DFT results

ωB97M-V//ωB97X-D3(BJ) predicts that the gas-phase dissociative ionization e⁻ + SnFCl3 → SnFCl2 + Cl⁺ + 2 e⁻ (remark: not checked against measurements) has a minimum energy thermochemically required for the reaction at 0 K of 16.55 eV.
r2SCAN+rVV10 gives the reaction H* + H* → H2(g) (recombinative desorption) at the two atoms of one dimer (Ge-H and Ge-H) on H-covered Si(001)-2×1, with its top three layers of Ge (2.36 nm² cell) (remark: other bonds change too; the surface rearranged as it relaxed) a R(H-H) in the transition-state geometry, new bond of 1.07 Å, a TS bond length of the shorter of the two Ge–H bonds that are cleaved of 1.72 Å, a TS bond length of the longer of the two Ge–H bonds that are cleaved of 2.00 Å and a lower-bound estimate of the transition structure's imaginary frequency of 1219 cm^-1.
transition-state theory on r2SCAN+rVV10 gives the reaction O-H* + MoO2Cl2 → O-MoO2Cl* + HCl at a full inhibitor layer of 3-hexyne (bound by hexyne + H* → C6H11*; 2.7 per nm²) on a-TiO₂ slab with 4.1 surface OH per nm² (1.46 nm² cell, gas at 10 Pa) (remark: not checked against measurements; one patch of a glass that a learned potential made; the separated products may be too high; with estimated vibrations) an Arrhenius activation energy for desorption of the gaseous product at 400 °C of 0.41 eV, a log10 A (s⁻¹) for desorption of the gaseous product at 400 °C of 15.0 and a log10(k_des/s⁻¹) of the gaseous product at 400 °C of 11.9.
r2SCAN predicts that an O atom (bonded to 2 In and 2 Zn; 3.92 Å from the defect) at interstitial H (charge +1; as a hydroxyl; nearest metals In at 2.5 Å, In at 2.6 Å, In at 2.9 Å, In at 3.2 Å and Zn at 3.2 Å) in amorphous In-Zn-O with In:Zn = 1:1 (remark: such values missed their lab check; a learned potential made the glass; includes a lasting rearrangement of the glass) has a ¹⁷O QCC (C_Q) of 1.66 MHz and an EFG asymmetry parameter η of 0.45.
HSE06//r2SCAN+rVV10 predicts that the removal of one surface atom as GaCl3(g) on rearranged form of bare β-Ga2O3(010), after replacing 2.9 O per nm² by 2 Cl each (1.37 nm² cell) (remark: not checked against measurements; a rebuilt layer, which a real surface needn't reach; an upper bound) has an energy of removal at the most favourable site found, using surface ligands where any are needed of 2.81 eV.
rev-vdW-DF2 gives the reaction Co(tmeda)Cl2* → CoCl2* + tmeda* on Si-terminated CoSi2(111) (tmeda: tetramethylethylenediamine) (remark: this method puts whole depositions too far uphill) a ΔE of reaction with adsorbates at infinite separation of -1.14 eV.
PBE0-D3(BJ)//ωB97X-D3(BJ) predicts that the electron-induced loss of a singly charged hydrogen cation from gas-phase RuH(PF₃) leaving neutral Ru(PF₃) and 2 free electrons (remark: not checked against measurements) has a minimum energy thermochemically required for the reaction at 0 K of 16.37 eV.
r2SCAN+rVV10 predicts that one Li atom on a free-standing h-BN monolayer with a four-atom vacancy (one B atom plus its three nearest neighbors removed) (where it lands, in a periodic sheet of 68 atoms) has a highest occupied level relative to vacuum on the atom side of -2.83 eV and an E_LUMO − E_vac (atom side) of -2.34 eV.
scalar-relativistic PBE0 gives an isolated pair of neutral Cl and Kr atoms (lowest electronic state found, relative to the separate atoms) (remark: not checked against measurements) a pair potential V(r) at r = 0.2 Å of 11268.5 eV, a pair potential V(r) at r = 0.25 Å of 6903.5 eV, a pair potential V(r) at r = 0.3 Å of 4492.5 eV, a pair potential V(r) at r = 0.35 Å of 3093.0 eV, a pair potential V(r) at r = 0.4 Å of 2231.8 eV and a pair potential V(r) at r = 0.45 Å of 1642.2 eV.
RPBE//r2SCAN+rVV10 gives the reaction BH3(g) → BH2* + H* (dissociative adsorption) at the two atoms of one dimer (bare Ge and bare Ge) on clean Ge₀.₈₇₅Sn₀.₁₂₅(001)-(2×1), coherently strained to the Ge lattice constant (−1.9%) (2.56 nm² cell) (remark: r2SCAN+rVV10 missed its lab check on barriers; one random arrangement of the alloy; other bonds change too) a reverse reaction barrier of 0.15 eV.
LAK on r2SCAN geometries predicts that an In atom (with a share of the trapped electrons; neighbours O at 2.17, 2.24, 2.39 and 2.42 Å; nearest metal In at 3.04 Å; 3.83 Å from the defect) at interstitial H (charge -1; as a hydroxyl; nearest metals Ga at 2.4 Å, In at 2.6 Å, In at 2.7 Å, In at 2.8 Å and In at 3.2 Å) in amorphous In-Ga-Zn-O (In:Ga:Zn = 4:1:1) (remark: such values missed their lab check, which had only other elements; a learned potential made the glass; metals trap two of the electrons, and in HSE06 such forms are almost never as stable as charge +1; includes a lasting rearrangement of the glass; the sign means little, as η is near 1) has a ¹¹⁵In quadrupole coupling C_Q (eQV_zz/h) of 230 MHz and an EFG asymmetry parameter η of 0.95.
HSE06 on r2SCAN geometries predicts that an O atom (bonded to 2 In, 1 Ga and 1 Zn; 3.19 Å from the defect) at interstitial H (charge -1; as a hydroxyl; nearest metals In at 2.3 Å, Ga at 2.5 Å, In at 2.5 Å, Ga at 2.8 Å and Zn at 3.0 Å) in a-InGaZnO₄ obtained at a quenching rate of 3 K ps⁻¹ (remark: such values missed their lab check; a learned potential made the glass; metals trap two of the electrons, and in HSE06 such forms are almost never as stable as charge +1) has a ¹⁷O QCC (C_Q) of -2.12 MHz.
harmonic transition-state theory on rev-vdW-DF2 predicts that the reaction Cu(dmap)2* → Cu(dmap)* + dmap* on Cu(111) (dmap: 1-dimethylamino-2-propoxide) (remark: this method missed its lab check on barriers; the saddle has no imaginary mode on a rigid slab) has a 200 °C forward rate constant, log10(k/s⁻¹) of 9.4, a 300 °C forward rate constant, log10(k/s⁻¹) of 9.9, a 400 °C forward rate constant, log10(k/s⁻¹) of 10.2, a log10 of the site-normalized backward rate constant in s⁻¹ at unit coverages, 300 °C of 6.7 and a log10 of the reaction probability per incident gas molecule at 300 °C of 0.0.
DD-PBE0 predicts that oxygen vacancy in amorphous In–Ga–Zn–O (In:Ga:Zn = 3:1:2) (168-atom sample no. 5) (remark: a learned potential made the glass; not checked against measurements) has a thermodynamic (+2/0) level measured downwards from the conduction band minimum, with the site optimized separately for each charge state of 0.08 eV.
r2SCAN+rVV10//rev-vdW-DF2 predicts that NH2NH adsorbed on Ru(0001) precovered with 1.9 (EtCp) per nm² (1.59 nm² cell) (remark: the same calculation in rev-vdW-DF2 missed its lab check on clean surfaces) has a reaction energy of formation from gaseous NH₃ and gaseous H₂ of 0.49 eV.
PBE0-D3(BJ)//ωB97X-D3(BJ) predicts that dissociative electron attachment to gas-phase SbHBr₂ yielding H⁻ and SbBr₂ (remark: not checked against measurements) has a minimum energy thermochemically required for the reaction at 0 K of 1.88 eV.